First-principles data

m-HfO₂(001)/a-SiO₂ heterostructure, Hf atom (bonded to 5 O at 1.92 to 2.18 Å; 3.6 Å from the defect's centre; 1.2 Å into the monoclinic HfO2 from the interface) at an O vacancy (charge +2; 3.4 Å into the monoclinic HfO2 from the interface) in a stack / HSE06 ΔSCF (remark: atoms' shifts narrowly missed their lab check; one small model of the interface; atoms move off their sites; the defect has rebonded away from its first site; the frozen core made Hf's shifts 21% too large in test molecules) / core-level Hf 4f binding-energy shift (relative to the mean line inside the monoclinic HfO2 without the defect): 1.16 eV